Calculated properties

HSE06 predicts that Sn substituting for Mg in MgYAl4 in P-3m1 (1 in 6) has an electronic DOS in a window of about ±0.4 eV centered on the Fermi energy of 0.386 states/eV per atom.
r²SCAN+rVV10 predicts that a neutral Co vacancy (14-fold site) in Ru2Co2PtAl5 in P4mm (40-atom cell) has an electronic DOS in a window of about ±0.4 eV centered on the Fermi energy of 0.421 states/eV per atom and a DOS spin polarization near E_F of 0.77 %.
PBEsol predicts that a neutral Ge vacancy in Hf2GeSb in R3m (28-atom cell) has an electronic DOS in a window of about ±0.4 eV centered on the Fermi energy of 0.526 states/eV per atom.
r²SCAN+rVV10+SOC predicts that Pb substituting for In (site 3 of 6) in In3N2P in P3m1 (1 in 18) has an electronic DOS in a window of about ±0.4 eV centered on the Fermi energy of 0.096 states/eV per atom.
HSE06 gives Lu at the Er position (Lu_Er) in ErNiC₂ in Amm2 (25% Lu) (remark: doubtful: the cells may differ in a second way, such as a distortion that only some of them made, so their differences needn't come from the stated change) an electronic DOS in a window of about ±0.4 eV centered on the Fermi energy of 0.135 states/eV per atom and a DOS spin polarization near E_F of 2.35 %.
HSE06 gives a neutral In-site vacancy (V_In) (site 1 of 4) in In₄Al₂N₅As in Cm (36-atom cell) an electronic DOS in a window of about ±0.4 eV centered on the Fermi energy of 0.138 states/eV per atom.
r2SCAN gives cobalt monoboride in Cmcm an electronic DOS in a window of about ±0.4 eV centered on the Fermi energy of 0.405 states/eV per atom.
HISS predicts that a substitutional Si atom (Si_W) (12-fold site) in beta-tungsten (1 in 32) has an electronic DOS in a window of about ±0.4 eV centered on the Fermi energy of 0.331 states/eV per atom.